{"compound": "CrB-type GeY", "space_group": "Cmcm", "system": "+1.2% shear strain between [010] and [100]", "method": "DFT (LDA)", "minimum optical phonon frequency ω_min at the Γ point (imaginary modes negative) [1/cm]": 109.5}
{"compound": "Ni3Ag2Bi", "space_group": "P-6m2", "method": "DFT-HSE06", "minimum optical phonon frequency ω_min at the Γ point (imaginary modes negative) [1/cm]": 11.63}
{"compound": "Mg3Cu2In", "space_group": "P4/mmm", "system": "+1.5% biaxial strain in the (001) plane, other dimensions held", "method": "PET-MAD-S 1.6 (machine-learned potential)", "minimum optical phonon frequency ω_min at the Γ point (imaginary modes negative) [1/cm]": 64.57}
{"compound": "Cd4ZnS5", "space_group": "I-4m2", "method": "DFT-r2SCAN", "minimum optical phonon frequency ω_min at the Γ point (imaginary modes negative) [1/cm]": 42.16}
{"compound": "CoGaSr", "space_group": "P4/nmm", "method": "DFT-PBEsol", "minimum optical phonon frequency ω_min at the Γ point (imaginary modes negative) [1/cm]": 84.18}
{"compound": "ordered Zr0.5Ti0.5GeO4", "space_group": "Immm", "system": "at 5 GPa", "method": "PET-OMat-S (machine-learned potential)", "minimum optical phonon frequency ω_min at the Γ point (imaginary modes negative) [1/cm]": 18.98}
{"compound": "NbS5V", "space_group": "Pnma", "method": "DFT-PBEsol", "minimum optical phonon frequency ω_min at the Γ point (imaginary modes negative) [1/cm]": -147.3}
{"compound": "ordered GaP0.4As0.4Sb0.2", "space_group": "R3m", "system": "+1% biaxial strain in the (10-10) plane, other dimensions held", "method": "DFT-r2SCAN", "minimum optical phonon frequency ω_min at the Γ point (imaginary modes negative) [1/cm]": 41.81}
{"compound": "BaSrAsI", "space_group": "R3m", "system": "+1.6% biaxial strain in the (11-20) plane, other dimensions held", "method": "DFT-HSE06", "minimum optical phonon frequency ω_min at the Γ point (imaginary modes negative) [1/cm]": 43.27}
{"compound": "RbYS2", "space_group": "P63/mmc", "system": "+1.5% biaxial strain in the (10-10) plane", "method": "DFT-HSE06", "minimum optical phonon frequency ω_min at the Γ point (imaginary modes negative) [1/cm]": 41.91}
{"compound": "Ge2HfNi2Pd", "space_group": "P4mm", "method": "DFT-PBEsol", "minimum optical phonon frequency ω_min at the Γ point (imaginary modes negative) [1/cm]": 65.74, "ab-plane electron-phonon resistivity at room temperature [μΩ·cm]": 65.99, "c-axis electron-phonon resistivity at room temperature [μΩ·cm]": 104.9, "electron-phonon coupling strength λ": 0.794, "electron mean free path at room temperature [nm]": 1.852}
{"compound": "C3Si2Zr", "space_group": "Imm2", "method": "PBE0-1/3", "minimum optical phonon frequency ω_min at the Γ point (imaginary modes negative) [1/cm]": 178.2}
{"compound": "AgAlCl4", "space_group": "I-4", "method": "SG4", "minimum optical phonon frequency ω_min at the Γ point (imaginary modes negative) [1/cm]": 28.82, "mean electronic dielectric constant ε∞": 2.576, "mean long-wavelength refractive index": 1.605, "birefringence (ne − no)": 0.019}
{"compound": "Si5CGe4", "space_group": "I-4m2", "system": "+3.6% shear strain between [110] and [001]", "method": "PET-OMAD-S (machine-learned potential)", "minimum optical phonon frequency ω_min at the Γ point (imaginary modes negative) [1/cm]": 73.63}
{"compound": "AuPd5As", "space_group": "P4/mmm", "method": "SevenNet-0 (machine-learned potential)", "minimum optical phonon frequency ω_min at the Γ point (imaginary modes negative) [1/cm]": 70.63}
{"compound": "Al2CaMgPd2", "space_group": "P-3m1", "method": "DFT-PBEsol", "minimum optical phonon frequency ω_min at the Γ point (imaginary modes negative) [1/cm]": 82.95, "ab-plane electron-phonon resistivity at room temperature [μΩ·cm]": 10.76, "c-axis electron-phonon resistivity at room temperature [μΩ·cm]": 42.21, "electron-phonon coupling strength λ": 0.584, "electron mean free path at room temperature [nm]": 8.610}